Calculated properties

Ge₂Li₂Te₃ (C2/m) | HSE06 | strong-absorption edge at α = 10 × 10⁴ cm⁻¹ 1.545 eV | R(589 nm) 50.07 % | real refractive index (589 nm) 4.569 | optical constant k at λ = 589 nm 2.364 | real refractive index (193 nm) 1.356 | optical constant k at λ = 193 nm 1.947
CuGaMg₂Se₄ (I-4), at 6 GPa | r2SCAN | strong-absorption edge at α = 10 × 10⁴ cm⁻¹ 2.775 eV | R(589 nm) 21.80 % | real refractive index (589 nm) 2.748 | optical constant k at λ = 589 nm 0.092 | real refractive index (193 nm) 2.784 | optical constant k at λ = 193 nm 1.758
Ga2AlB2N5 (R3m) | PBEsol | strong-absorption edge at α = 10 × 10⁴ cm⁻¹ 4.440 eV | R(589 nm) 16.89 % | real refractive index (589 nm) 2.395 | optical constant k at λ = 589 nm 0.000 | real refractive index (193 nm) 2.953 | optical constant k at λ = 193 nm 0.677
AlCu₂InSSe₃ (P1) | r2SCAN | strong-absorption edge at α = 10 × 10⁴ cm⁻¹ 2.003 eV | R(589 nm) 30.25 % | real refractive index (589 nm) 3.301 | optical constant k at λ = 589 nm 0.655 | real refractive index (193 nm) 2.465 | optical constant k at λ = 193 nm 1.739
AuKO₈S₂ (P-1) | r2SCAN | strong-absorption edge at α = 10 × 10⁴ cm⁻¹ 2.686 eV | R(589 nm) 13.97 % | real refractive index (589 nm) 2.193 | optical constant k at λ = 589 nm 0.000 | real refractive index (193 nm) 1.630 | optical constant k at λ = 193 nm 0.085
Cl₄FFeK₂ (P4/mmm) | PBEsol (remark: not the ground state) | strong-absorption edge at α = 10 × 10⁴ cm⁻¹ 1.665 eV | R(589 nm) 12.05 % | real refractive index (193 nm) 1.876 | optical constant k at λ = 193 nm 0.180
HfS₂Se₄Zr₂ (P3m1) | r2SCAN+rVV10 | strong-absorption edge at α = 10 × 10⁴ cm⁻¹ 1.657 eV | R(589 nm) 42.40 % | real refractive index (589 nm) 3.919 | optical constant k at λ = 589 nm 1.737 | real refractive index (193 nm) 1.865 | optical constant k at λ = 193 nm 2.119
ordered In₀.₂₅Al₀.₇₅Se (P6₃mc), on the lattice of InAl3Te4 | B1WC | strong-absorption edge at α = 10 × 10⁴ cm⁻¹ 2.954 eV | R(589 nm) 20.07 % | real refractive index (589 nm) 2.619 | optical constant k at λ = 589 nm 0.098 | real refractive index (193 nm) 1.705 | optical constant k at λ = 193 nm 1.863
copper aluminium disulphide (R3m) | r2SCAN | strong-absorption edge at α = 10 × 10⁴ cm⁻¹ 3.046 eV | R(589 nm) 25.14 % | real refractive index (589 nm) 3.011 | optical constant k at λ = 589 nm 0.016 | real refractive index (193 nm) 2.700 | optical constant k at λ = 193 nm 1.659; vs experimental value: CuAlS2 (chalcopyrite, I-42d): refractive index = 2.4
GeInP (P3m1) | B1WC | strong-absorption edge at α = 10 × 10⁴ cm⁻¹ 2.219 eV | R(589 nm) 35.91 % | real refractive index (589 nm) 3.957 | optical constant k at λ = 589 nm 0.350 | real refractive index (193 nm) 1.461 | optical constant k at λ = 193 nm 2.772
Li2CuSbS4 (Pc), -2% biaxial strain in the (001) plane | Hartree-Fock | strong-absorption edge at α = 10 × 10⁴ cm⁻¹ 9.022 eV | R(589 nm) 8.733 % | real refractive index (589 nm) 1.839 | optical constant k at λ = 589 nm 0.000 | real refractive index (193 nm) 2.019 | optical constant k at λ = 193 nm 0.000
Cs₂MgSe₃SiTe (Cm) | r2SCANh | strong-absorption edge at α = 10 × 10⁴ cm⁻¹ 4.057 eV | R(589 nm) 16.08 % | real refractive index (589 nm) 2.339 | optical constant k at λ = 589 nm 0.000 | real refractive index (193 nm) 2.548 | optical constant k at λ = 193 nm 1.722
CdF₆Hf (P4/mmm), P4/mmm order with 67% unlike pairs | r2SCANh | strong-absorption edge at α = 10 × 10⁴ cm⁻¹ 8.029 eV | R(589 nm) 2.588 % | real refractive index (589 nm) 1.383 | optical constant k at λ = 589 nm 0.000 | real refractive index (193 nm) 1.498 | optical constant k at λ = 193 nm 0.000
Cl₂ILi (P6₃/mmc), at 2 GPa | N12-SX | strong-absorption edge at α = 10 × 10⁴ cm⁻¹ 4.567 eV | R(589 nm) 12.45 % | real refractive index (589 nm) 2.090 | optical constant k at λ = 589 nm 0.008 | real refractive index (193 nm) 1.038 | optical constant k at λ = 193 nm 1.276
AgAlBaF₆ (P312), at 1.5 GPa | HSE06 | strong-absorption edge at α = 10 × 10⁴ cm⁻¹ 8.382 eV | R(589 nm) 3.268 % | real refractive index (589 nm) 1.441 | optical constant k at λ = 589 nm 0.000 | real refractive index (193 nm) 1.545 | optical constant k at λ = 193 nm 0.014
lakargiite (calcium zirconium trioxide), +1.6% uniaxial strain along [010], other dimensions held | CAM-B3LYP | strong-absorption edge at α = 10 × 10⁴ cm⁻¹ 9.076 eV | R(589 nm) 8.216 % | real refractive index (589 nm) 1.804 | optical constant k at λ = 589 nm 0.000 | real refractive index (193 nm) 1.981 | optical constant k at λ = 193 nm 0.000; vs experimental value: unstrained CaZrO3 (orthorhombic perovskite, Pnma): refractive index = 2.05 (at 589 nm, least principal value)